We ran HSE on H_i near the Al$_{2}$O$_{3}$/GaN(0001) interface (5.1 Å into the GaN from interface 2, the N face, (000-1), of GaN against Al2O3, bonded to 1 N at charge +1, bonded to 3 Ga at charge -1) (remark: one site in one model; this method missed its lab check) and found that its +1/-1 CTL relative to the GaN VBM is 2.95 eV, its E$_{C}$ − E$_{t}$ (+1/-1, GaN) is 0.26 eV, its (+1/-1) charge transition level above the VBM of amorphous Al$_{2}$O$_{3}$ is 4.44 eV and its separation between the amorphous Al$_{2}$O$_{3}$ conduction-band edge and the +1/-1 trap level, E$_{C}$ − E$_{t}$ is 1.00 eV.
We ran r²SCAN on a Ga dangling bond (backed by three N) with added H near the interface of SiO2 on GaN(1-100) (0.6 Å into the GaN from interface 1) (remark: one site in one model; a metastable level in HSE06; a lower structure may be missing; the passivant doesn't stay bonded at the defect; the defect moves or rebonds away from this site; the same calculation in HSE06 missed its lab check) and found that its +2/+1 CTL relative to the GaN VBM is 1.70 eV and its +1/0 CTL relative to the GaN VBM is 0.67 eV.